{"compound": "TiSnS₃Se", "space_group": "P3m1", "system": "neutral O interstitial defect, 36-site supercell, all Δμ = 0 relative to the elemental phases", "method": "LDA", "remark": "doubtful: it includes the strain energy of another functional's geometry", "formation enthalpy [eV]": -1.55}